{"formula": "ScMo5", "sg": "C2/m", "case": "+1.5% biaxial strain in the (001) plane, other dimensions held", "xc": "SevenNet-0 (machine-learned potential)", "lowest zone-centre optic mode frequency (negative when imaginary) [cm⁻¹]": 21.48}
{"formula": "Mo4AlC2As", "sg": "P-6m2", "xc": "MACE-MPA-0 (machine-learned potential)", "lowest zone-centre optic mode frequency (negative when imaginary) [cm⁻¹]": 66.02}
{"formula": "CsKS", "sg": "R-3m", "xc": "PET-OMAD-S (machine-learned potential)", "lowest zone-centre optic mode frequency (negative when imaginary) [cm⁻¹]": 46.42}
{"formula": "cubic IORb3", "sg": "Pm-3m", "xc": "DFT-PBEsol", "lowest zone-centre optic mode frequency (negative when imaginary) [cm⁻¹]": 40.96}
{"formula": "tetragonal NiRhTaZn", "sg": "I-4m2", "xc": "DFT-PBEsol", "lowest zone-centre optic mode frequency (negative when imaginary) [cm⁻¹]": 136.9}
{"formula": "rhombohedral CdS7Zn6", "sg": "R3m", "xc": "DFT-PBEsol", "lowest zone-centre optic mode frequency (negative when imaginary) [cm⁻¹]": 31.86, "mean electronic dielectric constant ε_∞": 6.173, "directionally averaged long-wavelength refractive index": 2.485}
{"formula": "PbS2", "sg": "Fd-3m", "xc": "DFT-PBEsol", "lowest zone-centre optic mode frequency (negative when imaginary) [cm⁻¹]": 27.36}
{"formula": "trigonal ordered Hf0.5Ti1.5SiC3", "sg": "P3m1", "case": "ε_biax = +0.75% in the (0001) plane", "xc": "DFT-PBEsol", "lowest zone-centre optic mode frequency (negative when imaginary) [cm⁻¹]": 37.08}
{"formula": "Ta2Co", "sg": "I4/mcm", "case": "-1% biaxial strain in the (001) plane", "xc": "PET-OMAD-S (machine-learned potential)", "lowest zone-centre optic mode frequency (negative when imaginary) [cm⁻¹]": 99.71}
{"formula": "orthorhombic ordered In0.8Al0.2P0.6Sb0.4", "sg": "Imm2", "xc": "DFT-HSE06", "lowest zone-centre optic mode frequency (negative when imaginary) [cm⁻¹]": 37.44}
{"formula": "ZrW2N3", "sg": "Cm", "xc": "DFT-PBEsol", "lowest zone-centre optic mode frequency (negative when imaginary) [cm⁻¹]": 160.9, "electron-phonon interaction constant lambda": 0.649, "mean free path of electrons at 300 K [nm]": 4.372}
{"formula": "tetragonal Al4NiPb", "sg": "P4/mmm", "xc": "DFT-r2SCAN", "lowest zone-centre optic mode frequency (negative when imaginary) [cm⁻¹]": 81.96}
{"formula": "tetragonal In4PbS3", "sg": "I4/mmm", "xc": "DFT-r2SCAN", "lowest zone-centre optic mode frequency (negative when imaginary) [cm⁻¹]": -39.19}
{"formula": "trigonal ordered PtSe1.2Te0.8", "sg": "P3m1", "xc": "HSE06+D3(BJ)", "lowest zone-centre optic mode frequency (negative when imaginary) [cm⁻¹]": 29.89}
{"formula": "cubic ordered FrBa0.5Sr0.5F3", "sg": "Fm-3m", "case": "ε_biax = +2% in the (111) plane", "xc": "DFT-HSE06", "lowest zone-centre optic mode frequency (negative when imaginary) [cm⁻¹]": -58.15}
{"formula": "orthorhombic Mn2RuSi", "sg": "Pmmm", "xc": "PET-OMat-S (machine-learned potential)", "lowest zone-centre optic mode frequency (negative when imaginary) [cm⁻¹]": 136.4}
{"formula": "tetragonal cobalt disilicide", "sg": "I4/mcm", "xc": "DFT-r2SCAN", "lowest zone-centre optic mode frequency (negative when imaginary) [cm⁻¹]": 180.2}
{"formula": "Ca2Al2Se5", "sg": "Ima2", "xc": "r²SCAN+D4", "lowest zone-centre optic mode frequency (negative when imaginary) [cm⁻¹]": 20.59}
{"formula": "tetragonal HgPdSc4", "sg": "P4/mmm", "xc": "DFT-r2SCAN", "lowest zone-centre optic mode frequency (negative when imaginary) [cm⁻¹]": 60.56}
{"formula": "Hf2GaSb3", "sg": "P-4m2", "xc": "DFT-r2SCAN", "lowest zone-centre optic mode frequency (negative when imaginary) [cm⁻¹]": 76.40}
{"formula": "orthorhombic C6Si5Sn", "sg": "Pmm2", "xc": "DFT-PBEsol", "lowest zone-centre optic mode frequency (negative when imaginary) [cm⁻¹]": 136.6}
{"formula": "trigonal ordered MoSSe0.5Te0.5", "sg": "P3m1", "xc": "optB88-vdW", "lowest zone-centre optic mode frequency (negative when imaginary) [cm⁻¹]": 26.95}
{"formula": "orthorhombic O4RhScZn", "sg": "Imma", "case": "(100) biaxial strain, ε_∥ = +1.5%, ε_⊥ = 0", "xc": "DFT-PBEsol", "lowest zone-centre optic mode frequency (negative when imaginary) [cm⁻¹]": 103.1}
{"formula": "orthorhombic ordered Sn0.5Ge0.5Se2", "sg": "Cmmm", "xc": "DFT-HSE06", "lowest zone-centre optic mode frequency (negative when imaginary) [cm⁻¹]": -116.2}
{"formula": "C49 TiSi2", "sg": "Cmcm", "case": "+3% uniaxial strain along [001]", "xc": "DFT-HSE06", "lowest zone-centre optic mode frequency (negative when imaginary) [cm⁻¹]": 196.4}
{"formula": "tetragonal molybdenum disulfide", "sg": "P4_2/mnm", "xc": "DFT-PBEsol", "lowest zone-centre optic mode frequency (negative when imaginary) [cm⁻¹]": -60.87}
{"formula": "rhombohedral Cl6GaIn2Na", "sg": "R-3", "xc": "DFT-PBEsol", "lowest zone-centre optic mode frequency (negative when imaginary) [cm⁻¹]": 43.99, "mean electronic dielectric constant ε_∞": 4.032, "directionally averaged long-wavelength refractive index": 2.008, "birefringence (n_e − n_o)": 0.062}
{"formula": "monoclinic BeMg3S2SeTe", "sg": "Cm", "case": "-1.6% axial strain in the [010] direction", "xc": "DFT-PBEsol", "lowest zone-centre optic mode frequency (negative when imaginary) [cm⁻¹]": 58.15, "mean electronic dielectric constant ε_∞": 5.111, "directionally averaged long-wavelength refractive index": 2.261}
{"formula": "tetragonal lead diselenide", "sg": "I4/mcm", "case": "external pressure of 0.5 GPa", "xc": "GFN1-xTB (tight binding)", "lowest zone-centre optic mode frequency (negative when imaginary) [cm⁻¹]": 33.85}
{"formula": "rhombohedral AuCs3K2Sb2", "sg": "R-3m", "case": "ε_biax = +2.4% in the (0001) plane", "xc": "r²SCAN+D3(BJ)", "lowest zone-centre optic mode frequency (negative when imaginary) [cm⁻¹]": 32.41, "mean electronic dielectric constant ε_∞": 6.232, "directionally averaged long-wavelength refractive index": 2.496}
{"formula": "BaPbSe2", "sg": "P4/mmm", "xc": "DFT (LDA)", "lowest zone-centre optic mode frequency (negative when imaginary) [cm⁻¹]": -57.19}
{"formula": "L12 Co3Ta", "case": "ε_biax = +0.75% in the (001) plane", "xc": "DFT-HSE06", "lowest zone-centre optic mode frequency (negative when imaginary) [cm⁻¹]": 174.6}